Simulation summary

1. Pb4SnS5 (11-20) surface (R-3m), 4.2 Å thin film: PET-OMat-S (machine-learned potential) γ_surf 0.2 J/m2
2. C4Si (R-3m), (10-11) surface, 4.8 Å film: LDA (remark: doubtful: it includes the strain energy of another functional's geometry) γ_surf 2.4 J/m2
3. CuInSe2 (R3m), (11-20) surface, 6.2 Å film: GGA-PBE γ_surf 0.3 J/m2
4. PdNi (001) surface (C2/m), 17.3 Å thin film: LDA (remark: doubtful: it includes the strain energy of another functional's geometry) γ_surf 2.4 J/m2
5. In3PAsSb (100) surface (Imm2), 10.9 Å thin film: WC (remark: doubtful: it includes the strain energy of another functional's geometry) γ_surf 0.5 J/m2
6. HfSiTe4 (110) surface (Cmc21), 11.4 Å thin film: LAK (remark: doubtful: it includes the strain energy of another functional's geometry) γ_surf 0.6 J/m2
7. TiNiAl4 (010) surface (Amm2), 5.9 Å thin film: rSCAN (remark: doubtful: it includes the strain energy of another functional's geometry) γ_surf 1.6 J/m2
8. Mo2AsP (100) surface (Pmn21), 6.5 Å thin film: r²SCAN (remark: doubtful: it includes the strain energy of another functional's geometry) γ_surf 1.9 J/m2
9. InTe (Fm-3m), (001) surface, 12.6 Å film: LDA (remark: doubtful: it includes the strain energy of another functional's geometry) γ_surf 0.4 J/m2
10. molybdenum phosphide (MoP) (P63/mmc), (10-10) facet, 11.0 Å thin film: LDA γ_surf 1.8 J/m2
11. ZrGeTe4 (110) surface (Cmc21), 3.9 Å thin film: GGA-PBE γ_surf 0.3 J/m2
12. fluorite-type Al2Cu (110) surface, 16.4 Å thin film: r²SCAN γ_surf 1.4 J/m2
13. arsenopyrite (iron arsenic sulfide), (001) facet, 10.5 Å thin film: PET-MAD-S 1.6 (machine-learned potential) γ_surf 1.2 J/m2
14. RhCo2 (P-3m1), (10-10) surface, 6.8 Å film: PET-OMat-S (machine-learned potential) γ_surf 2.3 J/m2
15. tin monosulfide (SnS) (Pnma), (010) facet, 4.0 Å thin film: LDA γ_surf 0.5 J/m2
16. Mo3CP2 (10-10) surface (R32), 7.8 Å thin film: GGA-PBEsol γ_surf 2.6 J/m2
17. dhcp lanthanum (0001) surface (P63/mmc), 15.2 Å thin film: AM05 γ_surf 0.9 J/m2
18. YTlGe (010) surface (Cmcm), 15.5 Å thin film: GGA-PBE γ_surf 0.9 J/m2
19. GaAl4As5 (R3m), (11-20) surface, 4.1 Å film: LDA (remark: doubtful: it includes the strain energy of another functional's geometry) γ_surf 0.7 J/m2
20. NiAs-type chromium antimonide (10-10) surface, 13.7 Å thin film: PET-OMat-S (machine-learned potential) γ_surf 0.9 J/m2
21. InAlSe3 (11-20) surface (R3c), 13.3 Å thin film: PW91 (remark: doubtful: it includes the strain energy of another functional's geometry) γ_surf 0.3 J/m2
22. Bi2NbVO8 (100) surface (I-4m2), 3.7 Å thin film: GGA-PBEsol γ_surf 0.4 J/m2
23. GaAl2P3 (11-20) surface (P3m1), 7.8 Å thin film: MS2 (remark: doubtful: it includes the strain energy of another functional's geometry) γ_surf 1.0 J/m2
24. chalcopyrite CuGaSe2 (I-42d), (110) surface, 5.9 Å film: LDA γ_surf 0.6 J/m2
25. stishovite (silica) (P42/mnm), (110) facet, 9.0 Å thin film: GGA-PBE γ_surf 1.1 J/m2; vs experiment: SiO2 (phase not stated): mean surface energy = 0.287 J/m² (surface free energy in vacuo)
26. WZ indium phosphide (11-20) surface, 8.3 Å thin film: GGA-PBEsol γ_surf 0.6 J/m2; vs experiment: InP (F-43m): surface energy = 0.86 J/m² ((110) face, fracture surface energy)
27. orthorhombic perovskite strontium stannate (001) surface (Pnma), 8.7 Å thin film: CHGNet 0.3.0 (machine-learned potential) γ_surf 0.9 J/m2
28. cesium sodium indium chloride (Cs2NaInCl6) (Fm-3m), (110) facet, 11.1 Å thin film: PBEsol+D3 (remark: doubtful: it includes the strain energy of another functional's geometry) γ_surf 0.4 J/m2
29. TaNbN2 (Imm2), (100) surface, 7.3 Å film: GGA-PBE (remark: doubtful: it includes the strain energy of another functional's geometry) γ_surf 3.2 J/m2
30. GaAl4P5 (100) surface (I-4), 8.6 Å thin film: GGA-PBEsol γ_surf 1.5 J/m2
31. tetragonal molybdenum monoboride (110) surface, 4.4 Å thin film: SevenNet-0 (machine-learned potential) γ_surf 2.3 J/m2
32. AgFeAs (001) surface (P4/nmm), 12.0 Å thin film: GGA-PBEsol (remark: doubtful) γ_surf 0.9 J/m2